DFT results

| formula | case | functional | remark | reactive adsorption energy from the gas (negative if exothermic) [eV] |
|---|---|---|---|---|
| NH2 adsorbed on Si(111), with one Cl on each top Si atom | coverage 0.87 per nm², reacted: its N on 2 Si, inserted into a surface bond, and in the surface 1 Si-Si bond opened | RPBE-D3//r2SCAN+rVV10 | not checked against measurements; electrons probably enter the slab's conduction band, so it's sensitive to the cell and method; other products may be lower | -1.09 |
| N,N'-dimethyl-2,4-pentanediimine (enamine) adsorbed on α-cristobalite SiO2(101) with 4.9 single silanols per nm² | coverage 0.61 per nm², reacted: C7H15N2 (with H from the surface, unbound) | r2SCAN+rVV10 | this method missed its lab check; other products may be lower | -1.27 |